DFT results

G0W0 from r²SCAN, with the vacuum from r²SCAN run on Y2MgGeO6 (R3), (10-10) surface (remark: a learned potential puts a cut that couldn't be used 0.13 J/m² lower) finished: electron affinity by G0W0 at the most stable face = 0.03 eV, ionisation energy by G0W0 at the most stable face = 7.36 eV
G0W0 from r²SCAN, with the vacuum from r²SCAN run on thortveitite (Sc2Si2O7) (C2/m), (110) surface finished: electron affinity by G0W0 at the most stable face = 1.69 eV, ionisation energy by G0W0 at the most stable face = 9.48 eV
G0W0 from r²SCAN, with the vacuum from r²SCAN run on Y3ScO6 (R-3), (21-34) surface (remark: about 0.3 eV less on a face of like energy) finished: electron affinity by G0W0 at the most stable face = 0.00 eV, ionisation energy by G0W0 at the most stable face = 6.81 eV